With time-dependent r²SCAN, we obtain for Co5O8 (F-43m) a main EELS peak energy (TDDFT) of 27.2 eV. With time-dependent r²SCAN, we obtain for beta-USi2 a main EELS peak energy (TDDFT) of 17.5 eV. With time-dependent r²SCAN, we obtain for Al2SiS (#122) a main EELS peak energy (TDDFT) of 16.2 eV. With time-dependent LDA, we obtain for Ba2YIrO6 (Fm-3m) a main EELS peak energy (TDDFT) of 27.1 eV. Calculations on Ti2GeSi3 (#20) with time-dependent r²SCAN yield a main EELS peak energy (TDDFT) of 19.1 eV. With time-dependent r²SCAN, we obtain for YRh3Si2 (Imma) a main EELS peak energy (TDDFT) of 20.1 eV. With time-dependent r²SCAN, we obtain for NaCl-type SrS a main EELS peak energy (TDDFT) of 13.3 eV. With time-dependent r²SCAN, we obtain for VAs (#63) a main EELS peak energy (TDDFT) of 20.5 eV. With time-dependent r²SCAN, we obtain for chalcopyrite LiInSe2 (#122) a main EELS peak energy (TDDFT) of 14.7 eV. With time-dependent r²SCAN, we obtain for double perovskite Ba2MnMoO6 a main EELS peak energy (TDDFT) of 27.2 eV. With time-dependent r²SCAN, we obtain for Sr3CdIrO6 (#167) a main EELS peak energy (TDDFT) of 32.4 eV. With time-dependent r²SCAN, we obtain for Ba4Ir3O10 (#14) a main EELS peak energy (TDDFT) of 28.5 eV. With time-dependent r²SCAN, we obtain for BeVS3 (Cmc21) a main EELS peak energy (TDDFT) of 19.6 eV. With time-dependent r²SCAN, we obtain for GdRu2Al10 (#63) a main EELS peak energy (TDDFT) of 16.9 eV. Calculations on VCoB3 (#63) with time-dependent r²SCAN yield a main EELS peak energy (TDDFT) of 25.5 eV. Calculations on Bi3FeMo2O12 (#15) with time-dependent r²SCAN yield a main EELS peak energy (TDDFT) of 20.8 eV. Calculations on LiBa2RuO6 (Fm-3m) with time-dependent r²SCAN yield a main EELS peak energy (TDDFT) of 28.2 eV. With time-dependent r²SCAN, we obtain for Co(SCN)2 (#12) a main EELS peak energy (TDDFT) of 20.4 eV. Calculations on MnP-type PdGe (Pnma) with time-dependent r²SCAN yield a main EELS peak energy (TDDFT) of 20.0 eV. With time-dependent r²SCAN, we obtain for BaNiAl4 (#63) a main EELS peak energy (TDDFT) of 14.4 eV. Calculations on PtSi3P2 (#1) with time-dependent r²SCAN yield a main EELS peak energy (TDDFT) of 19.8 eV. With time-dependent r²SCAN, we obtain for BaRh2Si9 (#15) a main EELS peak energy (TDDFT) of 19.3 eV. With time-dependent r²SCAN, we obtain for Rb2TcCl6 (#225) a main EELS peak energy (TDDFT) of 23.4 eV. Calculations on 6H-LiBa3Ir2O9 with time-dependent LDA yield a main EELS peak energy (TDDFT) of 27.3 eV. Calculations on Al2AsP (#115) with time-dependent r²SCAN yield a main EELS peak energy (TDDFT) of 16.3 eV. With time-dependent LDA, we obtain for In3Al5O12 (#230) a main EELS peak energy (TDDFT) of 23.4 eV. Calculations on CoB (Pnma) with time-dependent r²SCAN yield a main EELS peak energy (TDDFT) of 27.4 eV. With time-dependent r²SCAN, we obtain for CaZrMn4Si4 (#123) a main EELS peak energy (TDDFT) of 18.9 eV. With time-dependent r²SCAN, we obtain for Sr3SiO5 (#130) a main EELS peak energy (TDDFT) of 32.3 eV. With time-dependent r²SCAN, we obtain for Cs2MnFe(CN)6 (Fm-3m) a main EELS peak energy (TDDFT) of 20.3 eV. With time-dependent r²SCAN, we obtain for CdSiP2 chalcopyrite a main EELS peak energy (TDDFT) of 17.0 eV. With time-dependent r²SCAN, we obtain for TiPt5P (#123) a main EELS peak energy (TDDFT) of 28.5 eV.